* CaIrSi3 (calcium iridium silicide) (space group No. 107), DFT-r2SCAN optimised crystal structure: DFT-PBEsol (ρ₀λ)_a, constant mean free path 17.2 ×10⁻¹⁶ Ω m², resistivity–mean free path product for transport along c, constant-λ approximation 13.1 ×10⁻¹⁶ Ω m², ρλ product (constant mean free path, from the direction-averaged conductivity) 15.6 ×10⁻¹⁶ Ω m²